Q: What does a mean-field microkinetic model on optB88-vdW//rev-vdW-DF2 (worse than guessing on published processes) give for thermally driven ALD of platinum on platinum (111) with Pt(C5H7O2)2, O₂ and H₂ dosed in that order (doses: 10 Pa for 2 s then 100 Pa for 10 s then 100 Pa for 10 s, with 5 s purges, acac: acetylacetonate) (remark: this model missed its lab check; the model has no sink for the precursor's carbon, so any that stays limits growth; self-limited growth)?
A: The net GPC (Pt, 200 °C) is 3.3 atoms/nm² and the net GPC (Pt, 300 °C) is 4.8 atoms/nm².